cubic cobalt diselenide (No. 205) | LDA | lattice constant a: 5.683 Å [lab value: a = 5.857 Å (pyrite)]
tetragonal zircon BiVO4 (I41/amd) | PBE0 | lattice constant a: 7.310 Å | lattice constant c: 6.410 Å [lab value: a = 7.303 Å (dreyerite, zircon type, single crystal, X-ray diffraction)]